chd adsorbed on Mo(110) precovered with 2.3 (Cp) per nm², 1.75 nm² cell, chd: 1,3-cyclohexadiene / RPBE//rev-vdW-DF2 (remark: the same calculation in rev-vdW-DF2 missed its lab check on clean surfaces) / adsorption energy (negative values indicate binding): 0.10 eV
CH3* on O-precovered Ir(111), 9.7 O nm⁻², 1.03 nm² cell / RPBE//rev-vdW-DF2 (remark: the same calculation in rev-vdW-DF2 missed its lab check on clean surfaces; the layer rearranges into a higher form than its reference, and a lower one may exist; the search may have missed a lower arrangement of the layer) / adsorption energy (negative values indicate binding): -1.23 eV / adsorption energy penalty vs. the clean surface (positive = weaker binding): 0.46 eV
Si2H6 adsorbed on Si-terminated Mo3Si(110) precovered with 5.9 I per nm², 1.35 nm² cell / optB88-vdW//rev-vdW-DF2 (remark: the same calculation in rev-vdW-DF2 missed its lab check on clean surfaces; it may split as it lands) / adsorption energy (negative values indicate binding): -0.36 eV
CH3CH2CH2CH3 adsorbed on Co/Si-terminated CoSi2(110) / r2SCAN+rVV10//rev-vdW-DF2 (remark: the same calculation in rev-vdW-DF2 missed its lab check) / adsorption energy (negative values indicate binding): -0.51 eV / formation energy with CH4(g) and H2(g) as reference states: 1.70 eV
SiH3CH3(ads) on NiSi2(111) (Si-term., 5.2 CH2CHCH2/nm² preadsorbed), 1.15 nm² cell / rev-vdW-DF2 (remark: this method missed its lab check on clean surfaces; the surface itself rearranges; the layer has a lower arrangement that the search missed; the search may have missed a lower arrangement of the layer) / adsorption energy (negative values indicate binding): -0.30 eV / adsorption energy penalty vs. the clean surface (positive = weaker binding): -0.03 eV
SiH3N(CH3)2 on Ni/Si-terminated NiSi(111) with 3.5 preadsorbed N(CH3)2 per nm², 1.16 nm² cell / optB88-vdW//rev-vdW-DF2 (remark: the same calculation in rev-vdW-DF2 missed its lab check on clean surfaces; an adsorbed state may be short-lived) / adsorption energy (negative values indicate binding): -0.53 eV
SF4/m-ZrO2(-111) (clean surface), coverage 0.75 per nm², intact / ωB97M-V//r2SCAN+rVV10 (remark: not checked against measurements; at best metastable, as a reacted form is lower in r2SCAN+rVV10) / E_ads (negative for stable adsorption): -0.82 eV
MoCl5 adsorbed on hydroxylated bixbyite Y2O3(111) with 3.1 × 10¹⁴ bridging OH per cm², coverage 0.52 per nm², intact / ωB97M-V//r2SCAN+rVV10 (remark: not checked against measurements; at best metastable, as a reacted form is lower in r2SCAN+rVV10; a bond of the surface opens) / E_ads (negative for stable adsorption): -4.14 eV
Rh(acac)(CO)2 adsorbed on Rh(111) precovered with 3.8 CO per nm², 1.57 nm² cell, acac: acetylacetonate / optB88-vdW//rev-vdW-DF2 (remark: the same calculation in rev-vdW-DF2 missed its lab check on clean surfaces) / adsorption energy (negative values indicate binding): -3.59 eV / adsorption energy penalty vs. the clean surface (positive = weaker binding): -0.31 eV
Ni(iPr-amd)2 adsorbed on Al/Ni-terminated NiAl(110) precovered with 8.5 H per nm², 1.64 nm² cell, iPr-amd: N,N'-diisopropylacetamidinate / optB88-vdW//rev-vdW-DF2 (remark: the same calculation in rev-vdW-DF2 missed its lab check on clean surfaces) / adsorption energy (negative values indicate binding): -1.93 eV / adsorption energy penalty vs. the clean surface (positive = weaker binding): 0.43 eV
cyclo[CH2CH2CH2CHCH] adsorbed on Al/Ru-terminated RuAl(110) / optB88-vdW//rev-vdW-DF2 (remark: the same calculation in rev-vdW-DF2 missed its lab check) / adsorption energy (negative values indicate binding): -1.33 eV / formation energy with CH4(g) and H2(g) as reference states: 3.48 eV
Al(N(CH3)2)(C2H5)2 adsorbed on Al-terminated D023-ZrAl3(110) / RPBE//rev-vdW-DF2 (remark: the same calculation in rev-vdW-DF2 missed its lab check; some starts fell apart, so it may be short-lived) / adsorption energy (negative values indicate binding): -0.62 eV / ΔE_form (ref. Al(s), CH4(g), NH3(g), H2(g)): 4.71 eV
BH3 adsorbed on Ru(0001) precovered with 3.1 Me-amd per nm², 1.59 nm² cell, Me-amd: N,N'-dimethylacetamidinate / RPBE//rev-vdW-DF2 (remark: the same calculation in rev-vdW-DF2 missed its lab check on clean surfaces) / adsorption energy (negative values indicate binding): -1.75 eV
InMe3 adsorbed on Si(100)-(2×1), with one Br on each dimer atom, coverage 0.85 per nm², intact / RPBE-D3//r2SCAN+rVV10 (remark: not checked against measurements; at best metastable, as a reacted form is lower in r2SCAN+rVV10) / E_ads (negative for stable adsorption): -0.41 eV
hexafluoroacetylacetone (enol) adsorbed on amorphous HfO2 with 6.7 F per nm², coverage 0.84 per nm², intact / HSE06-D3//r2SCAN+rVV10 (remark: not checked against measurements; one small patch, and a learned potential made the glass; the surface is metastable, as it has a lower form; a bond of the surface opens) / E_ads (negative for stable adsorption): -1.38 eV
ScBr3 adsorbed on Al/Sc-terminated Al3Sc(111) precovered with 16.4 Al per nm², 1.16 nm² cell / optB88-vdW//rev-vdW-DF2 (remark: the same calculation in rev-vdW-DF2 missed its lab check on clean surfaces; the surface itself rearranges) / adsorption energy (negative values indicate binding): -3.08 eV / adsorption energy penalty vs. the clean surface (positive = weaker binding): 0.21 eV
1,1,1,5,5,5-hexafluoro-2,4-pentanedione (enol tautomer) adsorbed on bare MgO(100), coverage 0.71 per nm², intact / r2SCAN+rVV10 (remark: not checked against measurements; at best metastable, as a reacted form is lower in r2SCAN+rVV10; a bond of the surface opens) / E_ads (negative for stable adsorption): -1.41 eV
acetic acid adsorbed on Ge(100)-(2×1), with one SH and one H on each dimer, and every SH on the same side of the row, coverage 0.78 per nm², intact / r2SCAN+rVV10 (remark: not checked against measurements) / E_ads (negative for stable adsorption): -0.63 eV
SiCl4 adsorbed on Si-terminated IrSi(011) (b < a < c) precovered with 5.1 F nm⁻², 1.57 nm² cell / rev-vdW-DF2 (remark: this method missed its lab check on clean surfaces) / adsorption energy (negative values indicate binding): -0.45 eV / adsorption energy penalty vs. the clean surface (positive = weaker binding): -0.02 eV
dicobalt hexacarbonyl tert-butylacetylene adsorbed on bare rutile TiO2(110), coverage 0.65 per nm², intact / rev-vdW-DF2//r2SCAN+rVV10 (remark: not checked against measurements; depends on the slab's thickness) / E_ads (negative for stable adsorption): -1.00 eV
SiHMe3 adsorbed on hydroxylated bixbyite In2O3(111), with 3.4 bridging OH per nm², coverage 0.56 per nm², intact / HSE06-D3//r2SCAN+rVV10 (remark: not checked against measurements; at best metastable, as a reacted form is lower in r2SCAN+rVV10) / E_ads (negative for stable adsorption): -0.84 eV
ZnEt2 adsorbed on β-Si3N4(0001) with 6.0 Cl and 6.0 NH per nm², coverage 0.67 per nm², intact / r2SCAN+rVV10 (remark: not checked against measurements; at best metastable, as a reacted form is lower in r2SCAN+rVV10) / E_ads (negative for stable adsorption): -0.42 eV
SiH2I2* on TaSi2(10-12) (Si-terminated) with 7.9 Br per nm² pre-adsorbed, 1.53 nm² cell / r2SCAN+rVV10//rev-vdW-DF2 (remark: the same calculation in rev-vdW-DF2 missed its lab check on clean surfaces; the surface itself rearranges; an adsorbed state may be short-lived; it may split as it lands; the layer has a lower arrangement that the search missed; may include a further rebuilding of the surface) / adsorption energy (negative values indicate binding): -0.46 eV
HfI4 adsorbed on bare cubic TaN(100), distorted, coverage 0.65 per nm², intact / vdW-DF2 (remark: the same calculation in r2SCAN+rVV10 missed its lab check; the clean slab has a lower form in this method; distant slab atoms move, so it may depend on the cell's size; the thin slab distorts; the surface is metastable, as it has a lower form) / E_ads (negative for stable adsorption): -2.84 eV